Crystal; Space group; System; Functional; Remark; Result; experimental value
Ni31Si12; P321; neutral Ni vacancy (site 2 of 8), 43-atom cell, Si-rich; HSE06 hybrid DFT; doubtful: it includes the strain energy of another functional's geometry; E_f 0.58 eV; -
tetragonal CsFeF4; P4/nmm, no. 129; Ra_Cs (site 2 of 2), site fraction 1/4; GAM; "not the ground state; doubtful: the cell's symmetry or starting geometry may have kept it from a lower structure"; "calculated maximum gap around the Fermi energy 1.338 eV; calculated E_gap (HOMO-LUMO) 0.000 eV"; -
tetragonal Pt2Si; -; Sb_Pt, 12.5% Sb-doped; OFR2; -; density of states N(E) averaged over approximately E_F ± 0.4 eV 0.404 states/eV per atom; -
tetragonal ScZr3Cu4; P4/mmm, no. 123; -; GGA-PBEsol; -; "stiffness matrix element C33 146.8 GPa; stiffness matrix element C44 48.69 GPa; Poisson's ratio (Voigt–Reuss–Hill average) 0.379; longitudinal acoustic velocity (polycrystalline average) 4.778 km/s; transverse acoustic velocity v_T in polycrystalline form 2.110 km/s; Debye temperature from elastic constants 277.4 K"; -
tetragonal CaMoO4; I41/amd, no. 141; V_O^×, 48-site supercell, all Δμ = 0 relative to the elemental phases; r2SCAN meta-GGA; -; E_f 5.26 eV; -
hexagonal MgLa3Bi5; P63/mcm, no. 193; Cd_Bi (8-fold site), site fraction 1/20; r2SCAN meta-GGA; -; density of states N(E) averaged over approximately E_F ± 0.4 eV 0.529 states/eV per atom; -
orthorhombic MgTe; Cmc21, no. 36; -; HSE06 hybrid DFT; -; calculated band gap 3.30 eV; MgTe (phase not stated): band gap 3.6 eV
tetragonal RhPt2Zn4; I4/mmm, no. 139; V_Rh^×, 28-atom supercell; HSE06 hybrid DFT; -; density of states N(E) averaged over approximately E_F ± 0.4 eV 0.272 states/eV per atom; -
monoclinic PtPd5; C2/m, no. 12; (010) facet, film thickness 16.5 Å; HSE06 hybrid DFT; -; density of states N(E) averaged over approximately E_F ± 0.2 eV 1.304 states/eV per atom; -
tetragonal Ru2Al3; I4/mmm, no. 139; -; r2SCAN meta-GGA; -; "lattice parameter a 3.075 angstrom; unit-cell edge length c 14.28 angstrom; D_calc 6.959 g/cm³; average distance from each atom to its closest neighbor 2.541 angstrom; shortest nearest-neighbor distance 2.515 angstrom"; -
trigonal BaPdSbO6; P312, no. 149; -; HSE03; -; density of states N(E) averaged over approximately E_F ± 0.4 eV 0.490 states/eV per atom; -
CaAu2Si2; -; film with its surfaces parallel to the (100) planes, about 11 Å thick, with nickel in place of the outermost gold; HSE06 hybrid DFT; -; calculated band gap 0.00 eV; -
orthorhombic Ba4PdZn3; Pmm2, no. 25; In_Zn (site 3 of 3), site fraction 1/12; GGA-PBEsol; -; density of states N(E) averaged over approximately E_F ± 0.4 eV 0.855 states/eV per atom; -
rhombohedral NaF3; R-3m, no. 166; -; vdW-DF2; doubtful; orientationally averaged effective hole mass (harmonic average) 5.192 m0; -
HfTeSe4; -; S_Se (next to 2 Hf and 1 Te) in a sheet, site fraction 1/24; optPBE-vdW; doubtful: it includes the strain energy of another functional's geometry; energy of substitution -0.43 eV; -
tetragonal LiInSe2; I41/amd, no. 141; -; GGA-PBEsol; -; mean atomic volume 21.5 Å³/atom; -
TaRh2; -; film with its surfaces parallel to the (001) planes, about 12 Å thick, with nickel in place of the outermost rhodium; HSE06 hybrid DFT; -; density of states N(E) averaged over approximately E_F ± 0.2 eV 0.400 states/eV per atom; -
rhombohedral MgCN2; R-3m, no. 166; Pt_Mg, site fraction 1/16; GGA-PBEsol; -; "calculated maximum gap around the Fermi energy 1.721 eV; calculated E_gap (HOMO-LUMO) 1.721 eV"; -
monoclinic AuSnSbTe3; P21/m, no. 11; (010) facet, film thickness 6.4 Å; mTASK; -; electron affinity 3.77 eV; -
orthorhombic CoPt3Cu2; Pmm2, no. 25; -; EAM (force field); without LO-TO splitting; ω_max(Γ) 243 cm⁻¹; -
tetragonal Ti2Ru3Ni2Al3; P4mm, no. 99; Pt_Ni (next to 4 Al, 4 Ni, 2 Ru and 4 Ti), site fraction 1/8; r2SCAN meta-GGA; -; energy of substitution -1.12 eV; -
In5Ga2As2Sb5; R3m; -; r2SCAN meta-GGA; -; "lattice parameter a 4.461 angstrom; unit-cell edge length c 76.68 angstrom"; -
monoclinic SrBiO2Cl; P21/m, no. 11; -; r2SCAN+D4; -; mean atomic volume 21.7 Å³/atom; -
tetragonal Pt9ZnSn2; P4/mmm, no. 123; V_Pt^× (site 3 of 4), 24-site supercell, all Δμ = 0 relative to the elemental phases; r2SCAN meta-GGA; -; E_f 0.97 eV; -
orthorhombic VNiGe; Pnma, no. 62; (001) facet, film thickness 3.5 Å; HSE06 hybrid DFT; doubtful: it includes the strain energy of another functional's geometry; specific surface energy 1.89 J m⁻²; -
Mn3Rh; -; film with its surfaces parallel to the (111) planes, about 8 Å thick, with iron in place of the outermost manganese; HSE06 hybrid DFT; doubtful: the cells may be in different spin or electronic states, so their differences needn't come from the stated change; total magnetic moment per atom 2.81 μB/atom; -
HfPdZn4; P4/mmm; neutral Pd-on-Zn antisite (13-fold site), 24-atom cell, from the pure elements; BEEF-vdW; doubtful: it includes the strain energy of another functional's geometry; E_f -0.92 eV; -
hexagonal SrCuP; P-6m2, no. 187; (11-20) facet, film thickness 6.1 Å; r2SCAN+SOC; -; electron affinity 3.02 eV; -
orthorhombic La3Ni; Pnma, no. 62; -; r2SCAN meta-GGA; -; ΔH_f -0.18 eV/atom; formation enthalpy -52.1 kJ/mol, or -0.135 eV/atom
MgHgS2; -; film with its surfaces parallel to the (010) planes, around 9 Å in thickness, indices relative to the ordered structure's axes, outermost Hg exchanged for Zn; GGA-PBEsol; -; electron affinity 4.19 eV; -
Cd3Hg2S2Se3; R3m; Zn substituting for Cd (site 1 of 3), 16.7% Zn; GGA-PBEsol; -; calculated E_gap (HOMO-LUMO) 0.000 eV; -
PtPdCu6; P4/mmm; Zn substituting for Pd, 1 in 4; GGA-PBEsol; -; energy of substitution -0.11 eV; -